Simulation summary

compound; system; method; remark; centroid of the second-lowest minority-spin Mn d band in the conduction band, measured from the valence band maximum [eV]; lower edge of the second-lowest minority-spin Mn d band in the conduction band relative to the VBM [eV]; upper edge of the second-lowest spin-minority Mn d level lying in the CB, above E_VBM [eV]; occupation of the second-lowest resonant Mn d level in the conduction band, spin-minority channel [%]; Mn projection of the second-lowest Mn d level in the minority-spin conduction band [%]
manganese-doped germanium (Fd-3m) with a substitutional dopant concentration of 6.8×10²⁰ cm⁻³ (1.56 at.%); periodic dopants in the neutral charge state, undoped r2SCAN lattice vectors, spin-orbit effects omitted, bottom of the conduction band taken at L; LAK on r²SCAN geometries; "not checked against measurements; its carriers are neither clearly free nor bound; the valence band edge is ill-defined"; 2.80; 2.67; 2.93; 0.0; 36
β-Ga2O3 (C2/m) with Mn on 4.17% of the Ga sites (1.6×10²¹ cm⁻³); periodic array of neutral dopants, site beside 6 O, at the undoped r2SCAN lattice, site symmetry m, no spin-orbit coupling; LAK on r²SCAN geometries; "not checked against measurements; another form is close in energy, and other methods may prefer it"; 5.30; 5.10; 5.41; 0.0; 65